| Crystal | Case | Method | Remark | Lattice parameter a [angstrom] | b lattice parameter [angstrom] | Lattice constant c [angstrom] |
|---|---|---|---|---|---|---|
| silicon-doped Hf₀.₅Zr₀.₅O₂ in the polar Pca2_1 phase, Si on 6.25% of cation sites | (111) film, in-plane biaxial strain -1%, a single quasi-random Hf₁₅Zr₁₅Si₂O₆₄ configuration | DFT-LDA | not checked against measurements | 5.215 | 4.945 | 4.968 |